Computed values

step from cyclo[C(CHCH)CHCHCHCHCH]* and O* (initial state) to cyclo[C(CHC)CHCHCHCHCH]* and OH* (final state) on the Ru(101̄1) facet by r2SCAN+rVV10//rev-vdW-DF2 (remark: the same calculation in rev-vdW-DF2 missed its lab check) -> activation energy relative to the separately adsorbed reactants 1.37 eV
surface reaction H₂O(ads) + F(ads) → HF(ads) + OH(ads) on Mo(110) by RPBE//rev-vdW-DF2 -> activation energy relative to the separately adsorbed reactants 0.48 eV